First-principles data

compound	symmetry	system	method	remark	result
triclinic FeS6F2	No. 2	antiferromagnetic order between adjacent (100) planes	LDA	doubtful: it includes the strain energy of another functional's geometry	total energy with respect to the ferromagnetically initialised solution -30.97 meV per Fe atom
hexagonal PbNiY	No. 194	-	SevenNet-0 (machine-learned potential)	-	stiffness matrix element C44 27.17 GPa; Poisson's ratio (Voigt–Reuss–Hill average) 0.388; isotropic aggregate V_P 3.365 km/s; polycrystalline transverse sound velocity 1.441 km/s; Θ_D (elastic) 172.6 K